Crystal & Case & Functional & Remark & Ground-state partial charge on Br from Bader analysis [e] & Bader charge of Br with the core hole (hole charge included) [e] & Extra electrons in the adsorbate's Bader volumes with the core hole relative to the ground state (overestimate of charge transfer) \\
\hline
bare Cu(111) & Br atom (bonded to Ti, and to Cu of the surface; one of 2 alike) of intact adsorbed TiBr4, coverage 1.14 per nm² & r2SCAN on r2SCAN+rVV10 geometries & - & -0.53 & 0.00 & 0.67 \\
amorphous Al₂O₃ with 7.2 F atoms/nm² & Br atom (bonded to H, and to Al of the surface; donating an H bond to F) of intact adsorbed HBr, surface concentration Γ = 0.90 nm⁻² & r2SCAN on r2SCAN+rVV10 geometries & one small patch, and a learned potential made the glass; the surface is metastable, as it has a lower form; a bond of the surface opens & -0.35 & 0.28 & 0.17 \\
clean W(110) surface & Br atom (in Br4Hf; bonded to Hf, and to 3 W of the surface; one of 2 alike) of reacted HfBr4 (split into Br2Hf (on W) and 2 × Br (on W)), surface concentration Γ = 0.88 nm⁻² & r2SCAN on r2SCAN+rVV10 geometries & other products may be lower & -0.57 & -0.10 & 0.63 \\